Simulation summary

According to r2SCAN ΔSCF on r2SCAN+rVV10 geometries, a surface Si atom (bonded to 4 Ni and Si, and to O of the adsorbate; level with the adsorbate-free surface's top heavy atom) beside intact adsorbed SiMe3(OH) on pristine (010) facet of Pnma NiSi (smallest lattice constant b) (surface concentration Γ = 0.89 nm⁻²) (remark: its lab check passed, but had no case like this; the thin slab distorts; the surface is metastable, as it has a lower form) has a BE(Si 2p3/2) relative to the Fermi edge with single-line experimental calibration of 100.07 eV, a silicon 2p3/2 core-electron binding energy shift (ΔCEBE) from the same level in the substrate of 0.51 eV, an initial-state term of ΔE<sub>B</sub>(Si 2p3/2) relative to the substrate line of 0.37 eV and a final-state component of the Si 2p3/2 CLS (referenced to the substrate line) of 0.14 eV.
At the PBEsol ΔSCF on r2SCAN+rVV10 geometries level, a Si atom (in C2H5OSi; bonded to O, and to 3 O of the surface) of the adsorbed product of the step O-H* + (O)2Si(OEt)2* → (O)3Si(OEt)* + EtOH (earlier: Si(OEt)4 binds at O-H and loses OEt as EtOH, then the grafted group loses OEt as EtOH to another O-H) on amorphous SiO2 with 4.1 OH per nm² (coverage 0.69 per nm²) (remark: its lab check passed, but had no case like this; one small patch, and a learned potential made the glass; the surface is metastable, as it has a lower form; the product may have lower forms) shows a binding energy E<sub>b</sub> of the silicon 2p3/2 level with respect to the vacuum level of the surface without adsorbates (calibrated to one measured line) of 108.54 eV and a silicon 2p3/2 core-electron binding energy shift (ΔCEBE) from the same level in the substrate of -0.05 eV.
At the PBEsol ΔSCF on r2SCAN+rVV10 geometries level, a Si atom (in Cl5Si2; bonded to 2 Cl and Si, and to As of the surface) of reacted Si2Cl6 (split into Cl5Si2 (on As) and Cl (on Ga)) on In<sub>0.5</sub>Ga<sub>0.5</sub>As(110) (clean surface) (surface concentration Γ = 0.69 nm⁻²) (remark: its lab check passed, but had no case like this; the alloy is an ordered stand-in; other products may be lower) shows a binding energy E<sub>b</sub> of the silicon 2p3/2 level with respect to the vacuum level of the surface without adsorbates (calibrated to one measured line) of 106.72 eV.
According to HSE06 ΔSCF on r2SCAN+rVV10 geometries, a surface Si atom (bonded to 3 N, and to N of the adsorbate; 0.2 Å below the adsorbate-free surface's top heavy atom; Si-N 1.73 to 1.76 Å, Si-adsorbate N 1.81 Å) beside intact adsorbed SiH2(NEt2)2 on bare β-Si3N4(0001) (coverage 0.67 per nm²) (remark: its lab check passed, but had no case like this; the surface is metastable, as it has a lower form; partly dissociated, with a bond stretched by over 18%; at best metastable, as a reacted form is lower) has a binding energy E<sub>b</sub> of the silicon 2p3/2 level with respect to the vacuum level of the surface without adsorbates (calibrated to one measured line) of 107.69 eV and a silicon 2p3/2 core-electron binding energy shift (ΔCEBE) from the same level in the substrate of 0.88 eV.
According to r2SCAN ΔSCF on r2SCAN+rVV10 geometries, a Si atom (in a molecule with no bond to the surface; bonded to N and 3 C; one of 2 alike) of intact adsorbed SiMe3(NHSiMe3) on Si(100)-(2×1) slab with one OH at the same end of every dimer in a row and one H at the opposite end (surface concentration Γ = 0.85 nm⁻²) (remark: its lab check passed, but had no case like this; the surface is metastable, as it has a lower form) has a binding energy E<sub>b</sub> of the silicon 2p3/2 level with respect to the vacuum level of the surface without adsorbates (calibrated to one measured line) of 105.09 eV, a silicon 2p3/2 core-electron binding energy shift (ΔCEBE) from the same level in the substrate of 1.51 eV, an initial-state term of ΔE<sub>B</sub>(Si 2p3/2) relative to the substrate line of -0.39 eV and a final-state component of the Si 2p3/2 CLS (referenced to the substrate line) of 1.90 eV.
At the r2SCAN ΔSCF on r2SCAN+rVV10 geometries level, a surface Si atom (bonded to Cl, Si and 2 Ge, and to N of the adsorbate; 1.9 Å below the adsorbate-free surface's top heavy atom) beside intact adsorbed aniline on dimerized (100) surface of Si<sub>0.5</sub>Ge<sub>0.5</sub> with (2×1) periodicity and one chlorine atom adsorbed on each dimer atom (surface concentration Γ = 0.82 nm⁻²) (remark: one random arrangement of the alloy) shows a binding energy E<sub>b</sub> of the silicon 2p3/2 level with respect to the vacuum level of the surface without adsorbates (calibrated to one measured line) of 106.57 eV, a silicon 2p3/2 core-electron binding energy shift (ΔCEBE) from the same level in the substrate of 1.26 eV, an initial-state term of ΔE<sub>B</sub>(Si 2p3/2) relative to the substrate line of 1.11 eV and a final-state component of the Si 2p3/2 CLS (referenced to the substrate line) of 0.15 eV.
At the r2SCAN ΔSCF on r2SCAN+rVV10 geometries level, a surface Si atom (bonded to 3 C, and to F of the adsorbate; level with the adsorbate-free surface's top heavy atom; one of 2 alike) beside reacted ClF3 (split into ClF (with no bond to the surface) and 2 × F (on Si)) on 4H-SiC(0001), with one H on each top Si atom (coverage 1.02 per nm²) (remark: other products may be lower) shows a binding energy E<sub>b</sub> of the silicon 2p3/2 level with respect to the vacuum level of the surface without adsorbates (calibrated to one measured line) of 106.28 eV, a silicon 2p3/2 core-electron binding energy shift (ΔCEBE) from the same level in the substrate of 0.65 eV, an initial-state term of ΔE<sub>B</sub>(Si 2p3/2) relative to the substrate line of 0.23 eV and a final-state component of the Si 2p3/2 CLS (referenced to the substrate line) of 0.42 eV.
At the RPBE ΔSCF on r2SCAN+rVV10 geometries level, a Si atom (in CH3Si; bonded to C, and to 4 Mo of the surface) of reacted SiMeCl3 (split into CH3Si (on Mo) and 3 × Cl (on Mo)) on clean Mo(110) surface (surface concentration Γ = 0.89 nm⁻²) (remark: its lab check passed, but had no case like this; other products may be lower) shows a BE(Si 2p3/2) relative to the Fermi edge with single-line experimental calibration of 98.83 eV.
According to RPBE ΔSCF on r2SCAN+rVV10 geometries, a surface Si atom (bonded to 4 Ti, and to Hf of the adsorbate; 0.1 Å above the adsorbate-free surface's top heavy atom) beside intact adsorbed HfCp(NMe2)3 on clean C54-TiSi<sub>2</sub>(001) slab (surface concentration Γ = 0.64 nm⁻²) (remark: its lab check passed, but had no case like this; the thin slab distorts; the surface is metastable, as it has a lower form; partly dissociated, with a bond stretched by over 18%; at best metastable, as a reacted form is lower) has a BE(Si 2p3/2) relative to the Fermi edge with single-line experimental calibration of 99.17 eV and a silicon 2p3/2 core-electron binding energy shift (ΔCEBE) from the same level in the substrate of 0.09 eV.
According to PBEsol ΔSCF on r2SCAN+rVV10 geometries, a Si atom (bonded to 2 C and 2 Cl, and to N of the surface) of intact adsorbed SiMe2Cl2 on TiN(100) (clean surface) (surface concentration Γ = 0.86 nm⁻²) (remark: its lab check passed, but had no case like this; partly dissociated, with a bond stretched by over 18%; at best metastable, as a reacted form is lower) has a BE(Si 2p3/2) relative to the Fermi edge with single-line experimental calibration of 102.01 eV.
According to r2SCAN ΔSCF on r2SCAN+rVV10 geometries, a Si atom (bonded to 2 H and 2 Cl, and to O of the surface) of intact adsorbed SiH2Cl2 on (3OH + H<sub>2</sub>O)/AlN(0001) with one adsorbate on each top-layer Al (surface concentration Γ = 1.00 nm⁻²) (remark: its lab check passed, but had no case like this; the slab has an unscreened polarization field; the surface is metastable, as it has a lower form; the slab's own field lowers the top's lines by roughly 0.55 eV against the substrate's; at best metastable, as a reacted form is lower; a bond of the surface opens) has a binding energy E<sub>b</sub> of the silicon 2p3/2 level with respect to the vacuum level of the surface without adsorbates (calibrated to one measured line) of 106.38 eV.
According to PBEsol ΔSCF on r2SCAN+rVV10 geometries, a Si atom (bonded to 2 Cl, and to O of the surface) of intact adsorbed SiCl2 on OH-terminated amorphous HfO<sub>2</sub> (6.7 OH nm⁻²) (surface concentration Γ = 0.84 nm⁻²) (remark: its lab check passed, but had no case like this; one small patch, and a learned potential made the glass; a bond of the surface opens) has a binding energy E<sub>b</sub> of the silicon 2p3/2 level with respect to the vacuum level of the surface without adsorbates (calibrated to one measured line) of 105.30 eV.
According to r2SCAN ΔSCF on r2SCAN+rVV10 geometries, a Si atom (in ClSi; bonded to Cl, and to 4 W of the surface) of reacted SiCl2 (split into ClSi (on W) and Cl (on W)) on clean W(110) surface (surface concentration Γ = 0.88 nm⁻²) (remark: its lab check passed, but had no case like this; other products may be lower) has a BE(Si 2p3/2) relative to the Fermi edge with single-line experimental calibration of 99.27 eV.
According to PBEsol ΔSCF on r2SCAN+rVV10 geometries, a Si atom (in SiH; bonded to H, and to 4 Ta of the surface) of reacted SiH4 (split into SiH (on Ta) and 3 × H (on Ta)) on clean Ta(110) surface (surface concentration Γ = 0.81 nm⁻²) (remark: its lab check passed, but had no case like this; other products may be lower) has a BE(Si 2p3/2) relative to the Fermi edge with single-line experimental calibration of 98.49 eV.
At the PBEsol ΔSCF on r2SCAN+rVV10 geometries level, a Si atom (in C4H11NSi; bonded to H and N, and to O and Ru of the surface) of reacted SiH3(NEt2) (split into C4H11NSi (on O and Ru) and 2 × H (on Ru)) on Ru(0001), with a quarter layer of O in hcp hollows (2×2) (coverage 0.99 per nm²) (remark: its lab check passed, but had no case like this; other products may be lower) shows a BE(Si 2p3/2) relative to the Fermi edge with single-line experimental calibration of 100.18 eV.
According to PBEsol ΔSCF on r2SCAN+rVV10 geometries, a Si atom (in Cl2Si; bonded to 2 Cl, and to 3 Pt of the surface) of reacted Si2Cl6 (split into Cl3Si (on Pt), Cl2Si (on Pt) and Cl (on Pt)) on bare Pt(111) (coverage 0.94 per nm²) (remark: its lab check passed, but had no case like this; other products may be lower) has a BE(Si 2p3/2) relative to the Fermi edge with single-line experimental calibration of 100.75 eV.
At the RPBE ΔSCF on r2SCAN+rVV10 geometries level, a Si atom (bonded to O and 3 C) of intact adsorbed SiMe3(OH) on bare Ir(111) (coverage 0.98 per nm²) (remark: its lab check passed, but had no case like this) shows a BE(Si 2p3/2) relative to the Fermi edge with single-line experimental calibration of 100.92 eV.
At the HSE06 ΔSCF on r2SCAN+rVV10 geometries level, a Si atom (in Cl3Si; bonded to 3 Cl, and to Ga of the surface) of the adsorbed product of the step Si2Cl6 → SiCl3* + SiCl3* (SiCl3 = trichlorosilyl) on GaAs(110) (clean surface) (surface concentration Γ = 0.74 nm⁻²) (remark: its lab check passed, but had no case like this; the product may have lower forms) shows a binding energy E<sub>b</sub> of the silicon 2p3/2 level with respect to the vacuum level of the surface without adsorbates (calibrated to one measured line) of 106.99 eV.